We ran r2SCAN on KYbS2 (No. 166) (evaluated at temperature T = 300 K) and found that its lattice component of thermal conductivity (κ_l) is 6.6 W m⁻¹ K⁻¹, its lattice thermal conductivity κ_l in the absence of isotopic disorder is 6.8 W m⁻¹ K⁻¹, its polycrystalline lattice thermal conductivity (100 nm grain size) is 4.4 W m⁻¹ K⁻¹, its lattice heat diffusivity is 4.3 mm²/s, its C_V/V is 1.55 MJ/(m³ K) and its anharmonic linewidth/frequency (heat-capacity-weighted, %) is 1.2.